TaW2Mo5 (P4/mmm, #123)
functional: EAM (force field)
average volume per atom: 16.0 Å^3/atom

BaSn2Te3 (P-3m1), +1.2% uniaxial strain along [0001]
functional: PET-OMat-S (machine-learned potential)
average volume per atom: 36.9 Å^3/atom